Relaxed structures from a DFT study of these cases, among others:
- the reaction HCl(g) → HCl(surface, split or whole) on 4H-SiC(0001), with one H on each top Si atom, after adsorbing 1.0 HCl per nm²
- the removal of one surface atom as SiCl(g) on 4H-SiC(0001), with one H on each top Si atom, after adsorbing 1.0 HCl per nm²
- the removal of one surface atom as SiH(g) on 4H-SiC(0001), with one H on each top Si atom
- the reaction HCl(g) → HCl(surface, split or whole) on 4H-SiC(0001), with one H on each top Si atom, after adsorbing 2.0 HCl per nm²
- the removal of one surface atom as SiH3(g) on 4H-SiC(0001), with one H on each top Si atom, after adsorbing 2.0 HCl per nm²
- the reaction HCl(g) → HCl(surface, split or whole) on 4H-SiC(0001), with one H on each top Si atom, after adsorbing 3.1 HCl per nm²
- the removal of one surface atom as SiCl(g) on 4H-SiC(0001), with one H on each top Si atom, after adsorbing 3.1 HCl per nm²
- the reaction HCl(g) → HCl(surface, split or whole) on 4H-SiC(0001), with one H on each top Si atom, after adsorbing 4.1 HCl per nm²

They can include metastable forms and reference structures, such as a clean host or a free molecule. Learned potentials proposed many of the starting structures, and made any amorphous part.

The surface at one coverage (C48ClH25Si48), relaxed in r2SCAN+rVV10 with the first 36 atoms held:
122
Lattice="10.6518 0 0 -5.3259 9.2248 0 0 0 30" pbc="T T F"
H 0 0 2
H 5.326 0 2
H 2.663 1.537 2
H 7.989 1.537 2
H 0 3.075 2
H 5.326 3.075 2
H -2.663 4.612 2
H 2.663 4.612 2
H 0 6.15 2
H 5.326 6.15 2
H -2.663 7.687 2
H 2.663 7.687 2
C 0 0 3.098
C 5.326 0 3.098
C 2.663 1.537 3.098
C 7.989 1.537 3.098
C 0 3.075 3.098
C 5.326 3.075 3.098
C -2.663 4.612 3.098
C 2.663 4.612 3.098
C 0 6.15 3.098
C 5.326 6.15 3.098
C -2.663 7.687 3.098
C 2.663 7.687 3.098
Si 3.551 0 3.729
Si 8.877 0 3.729
Si 0.888 1.537 3.729
Si 6.214 1.537 3.729
Si -1.775 3.075 3.729
Si 3.551 3.075 3.729
Si 0.888 4.612 3.729
Si 6.213 4.612 3.729
Si -1.775 6.15 3.729
Si 3.551 6.15 3.729
Si -4.438 7.687 3.729
Si 0.888 7.687 3.729
C 3.542 0 5.608
C 8.879 0 5.613
C 0.887 1.537 5.623
C 6.213 1.539 5.612
C -1.771 3.083 5.608
C 3.551 3.074 5.623
C 0.887 4.612 5.622
C 6.213 4.612 5.622
C 3.555 6.141 5.608
C -1.775 6.15 5.623
C -4.439 7.688 5.623
C 0.887 7.685 5.612
Si 5.311 0 6.219
Si 7.997 1.551 6.22
Si 2.671 7.674 6.22
Si 0 0 6.256
Si 2.664 1.536 6.253
Si -0.001 3.074 6.253
Si 5.326 3.074 6.254
Si -2.663 4.612 6.252
Si 2.663 4.613 6.252
Si 0 6.15 6.254
Si 5.325 6.15 6.253
Si -2.662 7.688 6.253
C 5.308 0 8.088
C 2.67 1.534 8.142
C 7.999 1.554 8.09
C -0.006 3.07 8.14
C 5.329 3.07 8.143
C 2.661 4.618 8.139
C 7.987 4.606 8.139
C 0.003 6.154 8.143
C 5.319 6.154 8.14
C -2.656 7.69 8.142
C 2.673 7.67 8.09
C 10.647 0 8.15
Si 7.101 0 8.579
Si 1.776 0 8.778
Si 4.452 1.525 8.783
Si 9.747 1.534 8.785
Si 1.775 3.075 8.762
Si 7.104 3.058 8.783
Si -0.888 4.614 8.774
Si 4.438 4.61 8.774
Si -3.551 6.149 8.762
Si 1.778 6.166 8.783
Si -0.873 7.699 8.783
Si 4.421 7.69 8.785
H 7.102 0 10.025
C 1.775 3.075 10.641
C -3.551 6.149 10.641
C 1.776 -0.001 10.684
C 4.47 1.514 10.681
C 9.732 1.522 10.692
C 7.106 3.037 10.681
C -0.889 4.613 10.669
C 4.437 4.611 10.669
C 1.78 6.187 10.681
C -0.856 7.709 10.681
C 4.406 7.702 10.692
Si 10.646 -0.001 11.26
Si 2.673 1.55 11.282
Si 0.006 3.075 11.282
Si 5.329 3.07 11.285
Si 2.655 4.612 11.276
Si 7.981 4.611 11.276
Si 5.332 6.149 11.282
Si 0.003 6.154 11.285
Si -2.653 7.674 11.282
Si 5.22 -0.001 11.56
Si 8.038 1.631 11.568
Si 2.712 7.592 11.568
C 7.101 -0.001 11.996
H 2.667 1.602 12.766
H 0.048 3.101 12.766
H 5.332 3.066 12.778
H 2.634 4.569 12.762
H 7.96 4.655 12.762
H 5.374 6.122 12.766
H 0.006 6.158 12.778
H -2.658 7.622 12.766
H 4.591 -0.001 12.911
H 8.335 2.192 12.913
H 3.009 7.032 12.913
H 7.105 -0.001 13.097
Cl 10.617 -0.001 13.341

The surface at one coverage (C48Cl2H26Si48), relaxed in r2SCAN+rVV10 with the first 36 atoms held:
124
Lattice="10.6518 0 0 -5.3259 9.2248 0 0 0 30" pbc="T T F"
H 0 0 2
H 5.326 0 2
H 2.663 1.537 2
H 7.989 1.537 2
H 0 3.075 2
H 5.326 3.075 2
H -2.663 4.612 2
H 2.663 4.612 2
H 0 6.15 2
H 5.326 6.15 2
H -2.663 7.687 2
H 2.663 7.687 2
C 0 0 3.098
C 5.326 0 3.098
C 2.663 1.537 3.098
C 7.989 1.537 3.098
C 0 3.075 3.098
C 5.326 3.075 3.098
C -2.663 4.612 3.098
C 2.663 4.612 3.098
C 0 6.15 3.098
C 5.326 6.15 3.098
C -2.663 7.687 3.098
C 2.663 7.687 3.098
Si 3.551 0 3.729
Si 8.877 0 3.729
Si 0.888 1.537 3.729
Si 6.214 1.537 3.729
Si -1.775 3.075 3.729
Si 3.551 3.075 3.729
Si 0.888 4.612 3.729
Si 6.213 4.612 3.729
Si -1.775 6.15 3.729
Si 3.551 6.15 3.729
Si -4.438 7.687 3.729
Si 0.888 7.687 3.729
C 0.887 1.538 5.614
C 6.213 1.538 5.616
C -1.776 3.075 5.616
C 3.552 3.075 5.614
C 0.888 4.612 5.616
C 6.214 4.613 5.616
C -1.775 6.149 5.615
C 3.55 6.152 5.621
C -4.438 7.687 5.616
C 0.89 7.686 5.621
C -1.775 9.223 5.613
C 3.549 9.224 5.621
Si 0.001 0.001 6.243
Si 5.325 0 6.244
Si 2.664 1.537 6.236
Si 7.987 1.539 6.246
Si -0.001 3.075 6.243
Si 5.327 3.076 6.244
Si -2.662 4.612 6.244
Si 2.663 4.611 6.243
Si -0.001 6.148 6.245
Si 5.327 6.15 6.245
Si -2.662 7.686 6.242
Si 2.663 7.687 6.261
C 0.002 0.001 8.123
C 5.323 0 8.124
C 2.664 1.536 8.112
C 7.985 1.54 8.129
C -0.003 3.073 8.126
C 5.327 3.078 8.128
C -2.662 4.612 8.128
C 2.663 4.609 8.123
C 0 6.146 8.126
C 5.328 6.151 8.129
C -2.661 7.684 8.125
C 2.662 7.687 8.168
Si 1.781 0.002 8.751
Si 7.092 0.007 8.769
Si 4.434 1.54 8.754
Si 9.763 1.535 8.759
Si 1.775 3.068 8.751
Si 7.101 3.081 8.765
Si -0.887 4.612 8.767
Si 4.436 4.614 8.761
Si -3.546 6.149 8.761
Si 1.769 6.137 8.772
Si -0.884 7.684 8.763
Si 4.448 7.691 8.77
C 1.799 0.008 10.633
C 4.42 1.556 10.639
C 1.769 3.048 10.634
C 1.711 6.026 10.649
C 7.025 0.118 10.653
C 9.758 1.532 10.654
C 7.098 3.095 10.668
C -0.897 4.599 10.662
C 4.438 4.617 10.659
C -3.533 6.143 10.659
C -0.885 7.686 10.653
C 4.58 7.693 10.653
H 2.22 6.869 11.097
H 3.6 7.693 11.112
H 2.187 8.491 11.109
Si 0.051 0.027 11.285
Si 5.274 0.026 11.277
Si 2.662 1.537 11.259
Si 7.988 1.573 11.255
Si 0.004 3.067 11.267
Si 5.318 3.073 11.278
Si -2.654 4.615 11.284
Si 2.658 4.557 11.276
Si -0.03 6.134 11.323
Si 5.36 6.131 11.254
Si -2.66 7.697 11.264
H 2.66 1.536 12.749
H 0.036 3.048 12.75
H -2.671 7.722 12.748
H 5.246 0.012 12.764
H 0.076 0.057 12.767
H 5.29 3.055 12.761
H 2.654 4.53 12.763
H -2.634 4.638 12.77
Cl 8.005 1.504 13.325
Cl 5.294 6.15 13.324
Si 0.177 6.277 13.68
H 1.445 7.027 13.907
H 0.299 4.944 14.316
H -0.936 7.017 14.318

The surface at one coverage (C48Cl3H27Si48), relaxed in r2SCAN+rVV10 with the first 36 atoms held:
126
Lattice="10.6518 0 0 -5.3259 9.2248 0 0 0 30" pbc="T T F"
H 0 0 2
H 5.326 0 2
H 2.663 1.537 2
H 7.989 1.537 2
H 0 3.075 2
H 5.326 3.075 2
H -2.663 4.612 2
H 2.663 4.612 2
H 0 6.15 2
H 5.326 6.15 2
H -2.663 7.687 2
H 2.663 7.687 2
C 0 0 3.098
C 5.326 0 3.098
C 2.663 1.537 3.098
C 7.989 1.537 3.098
C 0 3.075 3.098
C 5.326 3.075 3.098
C -2.663 4.612 3.098
C 2.663 4.612 3.098
C 0 6.15 3.098
C 5.326 6.15 3.098
C -2.663 7.687 3.098
C 2.663 7.687 3.098
Si 3.551 0 3.729
Si 8.877 0 3.729
Si 0.888 1.537 3.729
Si 6.214 1.537 3.729
Si -1.775 3.075 3.729
Si 3.551 3.075 3.729
Si 0.888 4.612 3.729
Si 6.213 4.612 3.729
Si -1.775 6.15 3.729
Si 3.551 6.15 3.729
Si -4.438 7.687 3.729
Si 0.888 7.687 3.729
C 3.544 0.001 5.61
C 8.877 -0.001 5.616
C 0.886 1.537 5.618
C 6.213 1.538 5.617
C -1.772 3.077 5.613
C 3.552 3.078 5.621
C 0.889 4.61 5.62
C 6.216 4.615 5.618
C -1.774 6.147 5.621
C 3.552 6.146 5.613
C -4.44 7.688 5.617
C 0.886 7.686 5.618
Si 5.314 0 6.234
Si 2.662 1.54 6.243
Si 7.994 1.543 6.234
Si 5.33 3.08 6.249
Si 5.325 6.152 6.247
Si -2.665 7.686 6.242
Si 2.667 7.68 6.234
Si -0.001 0 6.252
Si -0.001 3.072 6.252
Si 2.662 4.616 6.254
Si 7.99 4.608 6.252
Si 0.003 6.145 6.251
C -0.001 0 8.139
C 5.304 0 8.119
C 2.664 1.54 8.123
C 7.996 1.541 8.112
C -0.003 3.067 8.139
C 5.334 3.082 8.131
C 2.662 4.623 8.144
C 7.991 4.599 8.14
C 0.006 6.144 8.138
C 5.323 6.157 8.129
C -2.663 7.685 8.12
C 2.669 7.681 8.113
Si 7.093 -0.001 8.65
Si 1.78 -0.001 8.761
Si 9.755 1.53 8.787
Si 4.441 1.551 8.755
Si 1.777 3.077 8.762
Si 7.107 3.051 8.791
Si -0.885 4.604 8.775
Si 4.443 4.62 8.77
Si 7.102 6.145 8.752
Si 1.782 6.171 8.793
Si -0.892 7.678 8.758
Si 4.431 7.692 8.781
H 1.738 9.223 10.119
C 4.414 1.638 10.637
C 1.79 3.078 10.65
C -3.54 6.137 10.625
C -0.921 7.59 10.642
C 1.796 0 10.655
C 9.772 1.522 10.68
C 7.113 3.019 10.692
C -0.877 4.587 10.68
C 4.447 4.642 10.661
C 1.785 6.202 10.705
C 4.448 7.698 10.671
H 4.973 0.8 11.045
H -0.36 8.425 11.052
Si 2.669 1.542 11.251
Si 0.029 3.059 11.289
Si 5.336 3.119 11.295
Si 2.675 4.616 11.29
Si 7.984 4.606 11.283
Si 0.007 6.119 11.264
Si 5.358 6.158 11.269
Si -2.676 7.667 11.281
Si -5.304 9.221 11.277
Si 8.131 1.67 11.604
Si 2.816 7.557 11.605
H 1.044 9.212 12.182
C 2.136 9.222 12.282
H 0.082 3.059 12.768
H 5.334 3.128 12.778
H 2.667 4.564 12.77
H 7.933 4.668 12.764
H 5.433 6.154 12.753
H -2.718 7.651 12.762
H -5.301 9.197 12.764
H 8.491 2.37 12.871
H 3.197 6.867 12.873
Cl 2.724 1.492 13.317
Cl 0 6.199 13.335
Si 7.681 0.001 14.161
H 9.074 0.325 14.533
H 1.946 7.942 14.76
Cl 6.445 1.441 14.961

The surface at one coverage (C48Cl3H27Si48), relaxed in r2SCAN+rVV10 with the first 36 atoms held:
126
Lattice="10.6518 0 0 -5.3259 9.2248 0 0 0 30" pbc="T T F"
H 0 0 2
H 5.326 0 2
H 2.663 1.537 2
H 7.989 1.537 2
H 0 3.075 2
H 5.326 3.075 2
H -2.663 4.612 2
H 2.663 4.612 2
H 0 6.15 2
H 5.326 6.15 2
H -2.663 7.687 2
H 2.663 7.687 2
C 0 0 3.098
C 5.326 0 3.098
C 2.663 1.537 3.098
C 7.989 1.537 3.098
C 0 3.075 3.098
C 5.326 3.075 3.098
C -2.663 4.612 3.098
C 2.663 4.612 3.098
C 0 6.15 3.098
C 5.326 6.15 3.098
C -2.663 7.687 3.098
C 2.663 7.687 3.098
Si 3.551 0 3.729
Si 8.877 0 3.729
Si 0.888 1.537 3.729
Si 6.214 1.537 3.729
Si -1.775 3.075 3.729
Si 3.551 3.075 3.729
Si 0.888 4.612 3.729
Si 6.213 4.612 3.729
Si -1.775 6.15 3.729
Si 3.551 6.15 3.729
Si -4.438 7.687 3.729
Si 0.888 7.687 3.729
C 3.552 0.004 5.617
C 0.888 1.537 5.614
C 6.216 1.536 5.617
C -1.776 3.074 5.619
C 3.548 3.077 5.617
C 0.886 4.612 5.62
C 6.213 4.612 5.609
C 3.548 6.148 5.617
C -1.776 6.151 5.619
C -4.436 7.689 5.617
C 0.888 7.688 5.614
C 3.552 9.22 5.617
Si 0.002 0.002 6.248
Si 2.66 1.541 6.248
Si 7.993 1.531 6.248
Si 0.002 3.07 6.244
Si 5.326 3.076 6.238
Si 7.982 4.612 6.24
Si 5.326 6.149 6.238
Si 0.002 6.155 6.244
Si -2.659 7.694 6.248
Si 2.661 7.684 6.248
Si 0.002 9.223 6.248
Si 2.66 4.612 6.255
C 0.003 0.006 8.132
C 2.658 1.546 8.131
C 7.997 1.528 8.13
C 0.001 3.07 8.132
C 5.329 3.078 8.112
C 2.656 4.612 8.147
C 7.976 4.612 8.131
C 5.329 6.147 8.111
C 0 6.155 8.132
C -2.655 7.696 8.13
C 2.658 7.679 8.131
C 0.003 9.219 8.132
Si 4.442 1.543 8.745
Si -0.895 4.612 8.693
Si 4.442 7.681 8.745
Si 1.779 0.008 8.769
Si -0.882 1.542 8.787
Si 1.763 3.076 8.791
Si 7.1 3.062 8.753
Si 4.442 4.612 8.757
Si 1.763 6.149 8.791
Si -3.552 6.163 8.753
Si -0.882 7.683 8.787
Si 1.779 9.217 8.769
H -0.904 4.612 10.189
C 4.454 1.555 10.609
C 7.076 2.973 10.627
C 4.445 4.612 10.65
C -3.576 6.252 10.627
C 4.454 7.67 10.609
C 1.783 0.029 10.674
C 9.767 1.514 10.685
C 1.781 3.076 10.689
C 1.781 6.149 10.689
C -0.885 7.71 10.685
C 1.783 9.196 10.674
H 7.649 3.8 11.036
H -3.003 5.425 11.036
Si 2.666 4.612 11.242
Si 5.324 0.047 11.278
Si 2.714 1.546 11.279
Si 7.997 1.496 11.251
Si 5.324 3.071 11.269
Si 5.324 6.154 11.269
Si -2.655 7.728 11.251
Si 2.714 7.678 11.279
Si 5.324 9.178 11.278
Si 0.16 2.776 11.645
Si 0.161 6.449 11.645
H -2.26 4.613 12.512
Si -0.797 4.612 12.737
H 5.274 0.153 12.752
H 2.831 1.536 12.754
H 0.631 1.978 12.819
H 5.321 3.07 12.752
H 5.321 6.155 12.752
H 0.631 7.247 12.819
H 2.831 7.689 12.754
H 5.274 9.071 12.752
Cl 8.013 1.554 13.332
Cl 2.69 4.613 13.326
Cl -2.639 7.671 13.332
C -0.573 4.612 14.595
H 0.471 4.597 14.895
H -1.072 3.734 15.009
H -1.047 5.504 15.008

The surface at one coverage (C48Cl4H28Si48), relaxed in r2SCAN+rVV10 with the first 36 atoms held:
128
Lattice="10.6518 0 0 -5.3259 9.2248 0 0 0 30" pbc="T T F"
H 0 0 2
H 5.326 0 2
H 2.663 1.537 2
H 7.989 1.537 2
H 0 3.075 2
H 5.326 3.075 2
H -2.663 4.612 2
H 2.663 4.612 2
H 0 6.15 2
H 5.326 6.15 2
H -2.663 7.687 2
H 2.663 7.687 2
C 0 0 3.098
C 5.326 0 3.098
C 2.663 1.537 3.098
C 7.989 1.537 3.098
C 0 3.075 3.098
C 5.326 3.075 3.098
C -2.663 4.612 3.098
C 2.663 4.612 3.098
C 0 6.15 3.098
C 5.326 6.15 3.098
C -2.663 7.687 3.098
C 2.663 7.687 3.098
Si 3.551 0 3.729
Si 8.877 0 3.729
Si 0.888 1.537 3.729
Si 6.214 1.537 3.729
Si -1.775 3.075 3.729
Si 3.551 3.075 3.729
Si 0.888 4.612 3.729
Si 6.213 4.612 3.729
Si -1.775 6.15 3.729
Si 3.551 6.15 3.729
Si -4.438 7.687 3.729
Si 0.888 7.687 3.729
C 8.876 0 5.62
C 0.887 1.539 5.608
C 6.21 1.538 5.617
C 3.548 3.079 5.62
C 8.875 3.072 5.618
C 0.89 4.613 5.62
C 6.216 4.61 5.61
C -1.771 6.148 5.619
C 3.551 6.151 5.621
C -4.437 7.687 5.617
C 0.888 7.687 5.616
C -1.777 9.224 5.617
Si 0.004 0.006 6.239
Si 2.659 1.538 6.239
Si 7.982 1.535 6.25
Si 0.001 3.072 6.24
Si 5.324 3.079 6.244
Si -2.663 4.611 6.244
Si 5.332 6.142 6.237
Si -2.661 7.684 6.247
Si 2.659 7.689 6.248
Si -0.001 9.223 6.245
Si 2.663 4.617 6.26
Si 0.006 6.151 6.252
C 0.007 0.011 8.125
C 2.652 1.537 8.115
C 7.976 1.532 8.134
C 0 3.066 8.117
C 5.32 3.084 8.124
C 7.989 4.609 8.124
C 5.338 6.138 8.115
C 0.013 6.152 8.14
C -2.663 7.68 8.131
C 2.662 7.693 8.14
C -0.002 9.221 8.126
C 2.664 4.623 8.156
Si 4.425 1.541 8.733
Si -0.881 4.603 8.74
Si 4.457 7.684 8.685
Si 9.75 1.534 8.761
Si 1.774 3.077 8.765
Si 7.091 3.076 8.762
Si 4.444 4.626 8.787
Si 7.1 6.141 8.775
Si 1.788 6.17 8.811
Si -0.888 7.683 8.764
Si -3.549 9.22 8.763
Si 1.766 9.219 8.791
H 4.525 7.663 10.158
C 4.39 1.548 10.593
C 9.683 1.596 10.646
C -0.864 4.581 10.61
C 7.02 0.033 10.684
C 1.769 3.083 10.662
C 7.068 3.092 10.656
C 4.441 4.618 10.681
C -3.502 6.12 10.667
C 1.786 6.185 10.726
C -0.882 7.673 10.667
C -3.473 9.195 10.652
H 10.107 0.69 11.076
H -4.474 9.101 11.073
Si 5.248 0.048 11.25
Si 0.002 3.067 11.244
Si 2.656 1.548 11.278
Si 7.926 1.561 11.279
Si 5.289 3.037 11.261
Si -2.608 4.579 11.266
Si 2.674 4.629 11.301
Si -0.022 6.111 11.267
Si -2.64 7.655 11.256
Si 5.564 5.814 11.612
Si 2.342 7.777 11.629
H 3.769 8.027 11.749
H 5.008 7.045 12.172
H 5.187 0.15 12.728
H 5.246 2.916 12.74
H -2.514 4.565 12.741
H -0.13 6.018 12.735
H 2.714 1.568 12.76
H 7.931 1.562 12.763
H 2.709 4.583 12.789
H 5.957 5.054 12.829
Cl 0.018 3.055 13.311
Cl -2.692 7.662 13.329
C 1.864 7.636 13.453
H 2.195 6.622 13.724
H 0.792 7.648 13.66
Cl 4.647 8.921 14.415
Si 2.631 8.719 14.744
H 7.361 0.835 14.859
Cl 2.379 7.801 16.558

The surface at one coverage (C48Cl4H28Si48), relaxed in r2SCAN+rVV10 with the first 36 atoms held:
128
Lattice="10.6518 0 0 -5.3259 9.2248 0 0 0 30" pbc="T T F"
H 0 0 2
H 5.326 0 2
H 2.663 1.537 2
H 7.989 1.537 2
H 0 3.075 2
H 5.326 3.075 2
H -2.663 4.612 2
H 2.663 4.612 2
H 0 6.15 2
H 5.326 6.15 2
H -2.663 7.687 2
H 2.663 7.687 2
C 0 0 3.098
C 5.326 0 3.098
C 2.663 1.537 3.098
C 7.989 1.537 3.098
C 0 3.075 3.098
C 5.326 3.075 3.098
C -2.663 4.612 3.098
C 2.663 4.612 3.098
C 0 6.15 3.098
C 5.326 6.15 3.098
C -2.663 7.687 3.098
C 2.663 7.687 3.098
Si 3.551 0 3.729
Si 8.877 0 3.729
Si 0.888 1.537 3.729
Si 6.214 1.537 3.729
Si -1.775 3.075 3.729
Si 3.551 3.075 3.729
Si 0.888 4.612 3.729
Si 6.213 4.612 3.729
Si -1.775 6.15 3.729
Si 3.551 6.15 3.729
Si -4.438 7.687 3.729
Si 0.888 7.687 3.729
C 3.552 0.004 5.618
C 0.887 1.536 5.613
C 6.215 1.538 5.616
C 3.549 3.078 5.619
C 8.876 3.074 5.619
C 0.886 4.612 5.621
C 6.213 4.612 5.609
C 3.549 6.148 5.62
C -1.775 6.15 5.619
C -4.436 7.687 5.617
C 0.888 7.688 5.614
C 3.552 9.221 5.617
Si 0.002 -0.001 6.245
Si 5.329 0 6.246
Si 2.66 1.541 6.246
Si 7.992 1.532 6.247
Si 0 3.069 6.243
Si 5.327 3.078 6.239
Si 7.983 4.612 6.241
Si 5.328 6.147 6.241
Si 0.002 6.155 6.243
Si -2.66 7.692 6.247
Si 2.66 7.685 6.25
Si 2.66 4.613 6.256
C 5.332 0 8.127
C 2.656 1.546 8.129
C 7.995 1.53 8.128
C -0.003 3.065 8.13
C 5.331 3.082 8.116
C 7.978 4.611 8.13
C 5.332 6.142 8.119
C -0.001 6.158 8.13
C -2.656 7.694 8.132
C 2.657 7.681 8.135
C -5.322 9.224 8.127
C 2.654 4.614 8.151
Si 4.441 1.548 8.736
Si -0.893 4.612 8.696
Si 4.443 7.675 8.742
Si 1.778 0.006 8.765
Si 7.107 -0.001 8.776
Si 9.765 1.53 8.782
Si 1.758 3.076 8.786
Si 7.106 3.062 8.76
Si 4.438 4.612 8.766
Si -3.546 6.156 8.762
Si 1.759 6.151 8.791
Si -0.881 7.693 8.777
H -0.898 4.617 10.181
C 4.451 1.573 10.6
C 7.088 2.984 10.636
C -3.562 6.241 10.646
C 4.454 7.648 10.607
C 1.784 0.026 10.671
C 9.763 1.467 10.666
C 1.766 3.076 10.685
C 4.428 4.613 10.667
C 1.764 6.154 10.694
C -0.886 7.752 10.667
C 1.785 9.21 10.681
H 7.658 3.82 11.037
H -2.975 5.427 11.07
Si 5.324 0.074 11.258
Si 2.715 1.547 11.275
Si 8.005 1.51 11.325
Si 5.327 3.079 11.262
Si 2.639 4.614 11.268
Si 5.326 6.143 11.282
Si -2.648 7.733 11.257
Si 2.713 7.686 11.274
Si 5.323 9.151 11.259
Si 0.156 2.7 11.593
Si 0.155 6.522 11.619
H -0.698 3.787 12.078
H -0.673 5.428 12.124
H 5.257 0.173 12.736
H 5.316 3.045 12.748
H 5.282 9.053 12.738
H 2.821 1.539 12.75
H 0.59 2.015 12.839
H 5.313 6.153 12.766
H 0.6 7.229 12.849
H 2.828 7.703 12.752
C 8.008 1.569 13.213
H 7.694 4.372 13.264
Cl 2.583 4.606 13.342
Cl -2.619 7.658 13.329
H 7.129 1.01 13.554
H 8.875 1.016 13.59
Si 7.942 3.194 14.121
Cl -0.952 3.558 15.107
Cl 6.438 3.147 15.511

The surface at one coverage (C48Cl6H30Si48), relaxed in r2SCAN+rVV10 with the first 36 atoms held:
132
Lattice="10.6518 0 0 -5.3259 9.2248 0 0 0 30" pbc="T T F"
H 0 0 2
H 5.326 0 2
H 2.663 1.537 2
H 7.989 1.537 2
H 0 3.075 2
H 5.326 3.075 2
H -2.663 4.612 2
H 2.663 4.612 2
H 0 6.15 2
H 5.326 6.15 2
H -2.663 7.687 2
H 2.663 7.687 2
C 0 0 3.098
C 5.326 0 3.098
C 2.663 1.537 3.098
C 7.989 1.537 3.098
C 0 3.075 3.098
C 5.326 3.075 3.098
C -2.663 4.612 3.098
C 2.663 4.612 3.098
C 0 6.15 3.098
C 5.326 6.15 3.098
C -2.663 7.687 3.098
C 2.663 7.687 3.098
Si 3.551 0 3.729
Si 8.877 0 3.729
Si 0.888 1.537 3.729
Si 6.214 1.537 3.729
Si -1.775 3.075 3.729
Si 3.551 3.075 3.729
Si 0.888 4.612 3.729
Si 6.213 4.612 3.729
Si -1.775 6.15 3.729
Si 3.551 6.15 3.729
Si -4.438 7.687 3.729
Si 0.888 7.687 3.729
C 3.546 0.003 5.618
C 8.878 0.002 5.603
C 0.885 1.542 5.619
C 6.216 1.53 5.608
C -1.773 3.078 5.614
C 3.548 3.079 5.626
C 0.894 4.616 5.636
C 6.217 4.614 5.618
C 3.558 6.133 5.605
C -1.776 6.152 5.621
C 0.881 7.688 5.608
C 6.206 7.686 5.626
Si 5.321 0 6.246
Si 10.646 0.008 6.249
Si 7.991 1.538 6.233
Si 5.333 3.07 6.225
Si -2.661 4.612 6.25
Si -2.669 7.691 6.246
Si 2.669 7.673 6.189
Si 2.659 1.542 6.25
Si -0.002 3.078 6.255
Si 2.672 4.618 6.284
Si 5.32 6.143 6.263
Si 0 6.156 6.255
C 2.683 7.655 8.011
C 10.636 0.017 8.135
C 2.656 1.547 8.135
C 7.992 1.538 8.115
C 5.349 3.05 8.079
C -0.009 3.083 8.144
C -2.662 4.611 8.137
C -0.001 6.169 8.145
C -2.678 7.697 8.125
C -0.01 9.224 8.149
C 2.675 4.626 8.227
C 5.319 6.142 8.176
Si 4.41 7.7 8.745
Si 1.806 9.178 8.669
Si 1.757 0.01 8.765
Si 4.441 1.551 8.751
Si 9.738 1.555 8.789
Si 1.76 3.083 8.786
Si 7.106 3.055 8.76
Si -0.886 4.631 8.774
Si 4.493 4.558 8.822
Si -3.554 6.155 8.761
Si 1.782 6.213 8.787
Si -0.915 7.701 8.776
C 4.37 1.776 10.64
C -3.534 6.157 10.634
C 4.191 7.94 10.599
C 1.724 0.036 10.662
C 9.688 1.61 10.702
C 1.702 3.045 10.673
C 7.028 3.085 10.676
C -0.884 4.671 10.675
C 1.67 6.607 10.679
C -1.014 7.684 10.67
Si 2.356 8.453 10.809
Si 5.155 3.478 10.963
H 6.086 6.123 10.99
H 5.056 1.091 11.146
H 2.233 3.925 11.055
H -0.471 8.549 11.059
H 4.289 7.015 11.173
Si 10.593 0.068 11.284
Si 2.63 1.559 11.257
Si -0.046 3.129 11.31
Si 7.977 4.631 11.273
H 2.404 6.028 11.251
Si -0.049 6.242 11.286
Si -2.759 7.715 11.307
Si 7.948 1.581 11.499
H 10.625 0.004 12.767
H -0.032 3.14 12.794
H 7.953 4.651 12.759
H -2.809 7.7 12.79
Si 4.603 4.534 13.017
H 3.128 4.727 12.989
H 5.201 5.899 12.989
Cl 2.693 1.505 13.338
C 8.037 1.777 13.375
Cl -0.036 6.178 13.354
H 5.789 0.162 13.645
H 9.083 1.71 13.694
H 7.671 2.753 13.696
Si 7.114 0.435 14.245
Cl 2.899 7.937 14.177
H 4.896 2.636 14.575
C 5.133 3.703 14.613
H 6.217 3.806 14.729
Cl 2.355 4.46 16.015
Cl 6.809 0.898 16.218
Si 4.394 4.38 16.17
Cl 5.137 6.263 16.48
H 4.721 3.568 17.355
